[PET-OMat-S (machine-learned potential)] tetragonal Pb2MoWO8 (No. 82), -1% uniaxial strain along [110]: ΔE vs. the undeformed cell = 0.408 meV per atom, uniaxial stress σ (positive in tension) = -0.844 GPa
[GFN1-xTB (tight binding)] ZrMoSe4, 2D sheet, +0.5% uniaxial strain in its plane, at right angles to a shortest lattice vector: ΔE vs. the undeformed cell = 0.082 meV per atom, uniaxial membrane stress (negative in compression) = 0.246 N/m
[DFT (PBE)] orthorhombic HfZr3O8 (No. 21), +3% biaxial strain in the (100) plane, other dimensions held: ΔE vs. the undeformed cell = 28.12 meV per atom, half-trace of the in-plane stress tensor (compression negative) = 9.759 GPa
[DFT (PBEsol)] hexagonal In2GaAlO6 (No. 187), +3.6% biaxial strain in the (0001) plane: ΔE vs. the undeformed cell = 24.86 meV per atom, half-trace of the in-plane stress tensor (compression negative) = 9.248 GPa
[DFT (PBEsol)] orthorhombic WMo2Si6 (No. 21), -1% uniaxial strain along [100]: ΔE vs. the undeformed cell = 1.671 meV per atom, uniaxial stress σ (positive in tension) = -4.074 GPa
[PET-MAD-S 1.6 (machine-learned potential)] trigonal AlGa2SbAs2 (No. 156), +3% biaxial strain in the (10-10) plane, other dimensions held: ΔE vs. the undeformed cell = 19.36 meV per atom, half-trace of the in-plane stress tensor (compression negative) = 3.926 GPa
[r2SCAN+rVV10] SnMoS4 (P-6m2), +4.5% uniaxial strain along [0001]: ΔE vs. the undeformed cell = 3.689 meV per atom, uniaxial stress σ (positive in tension) = 1.289 GPa
[CHGNet 0.3.0 (machine-learned potential)] CaCu5-type LaNi5, +1% biaxial strain in the (0001) plane: ΔE vs. the undeformed cell = 1.874 meV per atom, half-trace of the in-plane stress tensor (compression negative) = 2.088 GPa
[PBE+D3(BJ)] triclinic BiPF10 (No. 2), +1% biaxial strain in the (010) plane: ΔE vs. the undeformed cell = 0.066 meV per atom, half-trace of the in-plane stress tensor (compression negative) = 0.156 GPa
[PET-OMat-S (machine-learned potential)] tetragonal La3TiAl2O9 (No. 123), +2% uniaxial strain along [110], other dimensions held: ΔE vs. the undeformed cell = 4.576 meV per atom, uniaxial stress σ (positive in tension) = 6.224 GPa
[r2SCAN meta-GGA] tetragonal GaAlP2 (No. 115), +2% biaxial strain in the (001) plane: ΔE vs. the undeformed cell = 6.898 meV per atom, half-trace of the in-plane stress tensor (compression negative) = 2.726 GPa
[PET-MAD-S 1.6 (machine-learned potential)] cubic NaTl (No. 227), +3% biaxial strain in the (110) plane: ΔE vs. the undeformed cell = 5.495 meV per atom, half-trace of the in-plane stress tensor (compression negative) = 1.032 GPa